Calculated properties

When orthorhombic K$_3$BrCl$_2$ (Immm) is calculated with the Bethe-Salpeter equation for an X-ray absorption spectrum (on r²SCAN's bands), the cross-section at the first peak of the Cl K edge by the Bethe-Salpeter equation is 0.31 Mb.

When tetragonal Ba$_3$PbCl$_4$F$_4$ (P4mm) is calculated with the Bethe-Salpeter equation for an X-ray absorption spectrum (on r²SCAN's bands) (remark: at one of Cl's 3 sites), the cross-section at the first peak of the Cl K edge by the Bethe-Salpeter equation is 0.15 Mb.